## monoclinic AlIn5P3As3 in Cm, no. 8
B3LYP results
remark: doubtful: it includes the strain energy of another functional's geometry
energy relative to the composition-weighted average of In2PAs and Al2PAs in their Cm forms: 18.98 meV atom⁻¹